When N at the Σ27 (115)[1-10] symmetric tilt grain boundary in fcc Cu (1.0 solute atoms per nm²) is calculated with r²SCAN (remark: this method missed its lab check; may depend on the cell's size), the segregation energy at the most stable site, relative to the most stable site in bulk Cu (negative = bound) is -0.63 eV.